First-principles data

* dried amorphous SiO2, with strained, exposed Si and 1.4 free OH per nm², reaction Mo(CO)6 → Mo(CO)5* + CO, 1.45 nm² cell, gas at 10 Pa: transition-state theory on ωB97M-V//r2SCAN+rVV10 (remark: r2SCAN+rVV10 missed its lab check on sticking probabilities; one patch of a glass that a learned potential made; the slab has a lower form) activation energy of the reaction from the adsorbed state, from the local Arrhenius slope at 250 °C 1.27 eV, log10 of the first-order rate constant for reaction of the adsorbed species, in s⁻¹, at 250 °C 1.1, log10(k_−1/s⁻¹) for the reverse step at 250 °C 7.8, log10 of the reaction probability at 250 °C -10.3
* amorphous Si3N4 surface with 4.3 NH2 nm⁻² and 4.3 NH nm⁻², reaction C3H7Cl2Si* + H2O → C3H8Cl2OSi + H* at a full inhibitor layer of trichloro(propyl)silane (bound by Si(nPr)Cl3 + H* → SiC3H7Cl2* + HCl; 2.6 per nm²), 1.16 nm² cell, gas at 10 Pa: transition-state theory on optB88-vdW//r2SCAN+rVV10 (remark: r2SCAN+rVV10 missed its lab check on layers' densities and losses; a higher saddle may lie on the way; its edge-sharing tetrahedra may be unusually reactive; one patch of a glass that a learned potential made; the slab has a lower form) activation energy of the reaction from the adsorbed state, from the local Arrhenius slope at 250 °C 1.07 eV, log10 of the first-order rate constant for reaction of the adsorbed species, in s⁻¹, at 250 °C 0.8, log10(k_−1/s⁻¹) for the reverse step at 250 °C -1.6, log10 of the reaction probability at 250 °C -11.8
* 0.25 ML O(hcp)/Ru(0001) in the (2×2) phase, reaction HfCl4 → HfCl3* + Cl*, 1.01 nm² cell, gas at 10 Pa: transition-state theory on optB88-vdW//r2SCAN+rVV10 (remark: r2SCAN+rVV10 missed its lab check on sticking probabilities) activation energy of the reaction from the adsorbed state, from the local Arrhenius slope at 250 °C 0.43 eV, log10 of the first-order rate constant for reaction of the adsorbed species, in s⁻¹, at 250 °C 8.6, log10(k_−1/s⁻¹) for the reverse step at 250 °C 9.5, log10 of forward reaction events per site per second at 250 °C, disregarding the reverse reaction 4.1
* OH-terminated amorphous HfO2 (6.7 OH nm⁻²), reaction O-H* + MoO2Cl2 → O-MoO2Cl* + HCl at a full inhibitor layer of aniline (bound by aniline + OH* → C6H6N* + H2O; 4.2 per nm²), 1.19 nm² cell, gas at 10 Pa: transition-state theory on r2SCAN+rVV10 (remark: not checked against measurements; an unconfirmed saddle; one patch of a glass that a learned potential made; with estimated vibrations) activation energy of the reaction from the adsorbed state, from the local Arrhenius slope at 400 °C 0.43 eV, log10(A / s⁻¹) for the reaction from the adsorbed state at 400 °C 10.7, log10 of the first-order rate constant for reaction of the adsorbed species, in s⁻¹, at 400 °C 7.4, log10 of the reaction probability at 400 °C -6.3
* bare copper(111), reaction Hf(NMe2)4 → C8H23HfN4* + H* (by C-H scission; Hf(NMe2)4 = tetrakis(dimethylamido)hafnium) at a full inhibitor layer of HCOOH (bound by HCOOH → CHO2* + ½ H2; 6.7 per nm²), less one molecule per cell,, 1.48 nm² cell, gas at 10 Pa: transition-state theory on optB88-vdW//r2SCAN+rVV10 (remark: not checked against measurements; an unconfirmed saddle; the inhibitors move aside, over an unknown barrier; with estimated vibrations) activation energy of the reaction from the adsorbed state, from the local Arrhenius slope at 250 °C 0.39 eV, log10 of the first-order rate constant for reaction of the adsorbed species, in s⁻¹, at 250 °C 9.4, log10(k_−1/s⁻¹) for the reverse step at 250 °C 7.4, log10 of the reaction probability at 250 °C 0.0
* bare W(110), reaction C6H6N* + H2O → aniline + OH* at a full inhibitor layer of aniline (bound by aniline → C6H6N* + ½ H2; 2.0 per nm²), 1.48 nm² cell, gas at 10 Pa: transition-state theory on optB88-vdW//r2SCAN+rVV10 (remark: r2SCAN+rVV10 missed its lab check on layers' densities and losses; a higher saddle may lie on the way; includes a rearrangement of the surface; the saddle covers only part of the step; the top comes before the co-reactant splits) activation energy of the reaction from the adsorbed state, from the local Arrhenius slope at 250 °C 0.63 eV, log10 of the first-order rate constant for reaction of the adsorbed species, in s⁻¹, at 250 °C 9.4
* bare (100) face of TiN, reaction [C2H3O2]* + MoCp2H2 → H* + [C2H3O2]MoH(C5H5)2* (MoCp2H2 = bis(cyclopentadienyl)dihydridomolybdenum) at a full inhibitor layer of acetic acid (bound by AcOH → C2H3O2* + ½ H2; 5.6 per nm²), less one molecule per cell,, 1.78 nm² cell, gas at 10 Pa: transition-state theory on r2SCAN+rVV10 (remark: not checked against measurements; from a constrained structure, not a true saddle; the constraint may raise the top; with estimated vibrations) activation energy of the reaction from the adsorbed state, from the local Arrhenius slope at 250 °C 3.54 eV, log10(A / s⁻¹) for the reaction from the adsorbed state at 250 °C 12.3, log10 of the first-order rate constant for reaction of the adsorbed species, in s⁻¹, at 250 °C -21.8, log10 of forward reaction events per site per second at 250 °C, disregarding the reverse reaction -24.2
* OH-terminated amorphous Al2O3 (7.2 OH nm⁻²), reaction [C4H9O3P]H* + MoCl5 → [C4H9O3P]MoCl4* + HCl at a full inhibitor layer of butylphosphonic acid (bound by BuPO3H2 + OH* → PC4H10O3* + H2O; 5.4 per nm²), less one molecule per cell,, 1.11 nm² cell, gas at 10 Pa: transition-state theory on r2SCAN+rVV10 (remark: not checked against measurements; from a constrained structure, not a true saddle; one patch of a glass that a learned potential made; the reference layer relaxed to a lower form; the slab has a lower form; the true top may be higher; with estimated vibrations) activation energy of the reaction from the adsorbed state, from the local Arrhenius slope at 400 °C 0.73 eV, log10(A / s⁻¹) for the reaction from the adsorbed state at 400 °C 13.2, log10 of the first-order rate constant for reaction of the adsorbed species, in s⁻¹, at 400 °C 7.7, log10 of the reaction probability at 400 °C -1.1
* (2×1) oxygen-covered Mo(110) surface (½ ML in threefold sites), reaction aniline → NHPh* + H* (by N-H scission, on the surface's metal atoms), 1.12 nm² cell, gas at 10 Pa: transition-state theory on rev-vdW-DF2//r2SCAN+rVV10 (remark: this method missed its lab check on sticking probabilities) activation energy of the reaction from the adsorbed state, from the local Arrhenius slope at 250 °C 0.92 eV, log10 of the first-order rate constant for reaction of the adsorbed species, in s⁻¹, at 250 °C 3.8, log10(k_−1/s⁻¹) for the reverse step at 250 °C 0.0, log10 of the reaction probability at 250 °C -3.6
* hydroxylated monoclinic ZrO2(-111), with 4.5 bridging OH per nm², reaction O-H* + Ru(EtCp)2 → O-Ru(EtCp)* + EtCpH (Ru(EtCp)2 = bis(ethylcyclopentadienyl)ruthenium) at a full inhibitor layer of aniline (bound by aniline + OH* → C6H6N* + H2O; 2.3 per nm²), less one molecule per cell,, 1.33 nm² cell, gas at 10 Pa: transition-state theory on ωB97M-V//r2SCAN+rVV10 (remark: not checked against measurements; an unconfirmed saddle; with estimated vibrations) activation energy of the reaction from the adsorbed state, from the local Arrhenius slope at 250 °C 2.85 eV, log10 of the first-order rate constant for reaction of the adsorbed species, in s⁻¹, at 250 °C -15.0, log10(k_−1/s⁻¹) for the reverse step at 250 °C 8.4, log10 of the reaction probability at 250 °C -21.1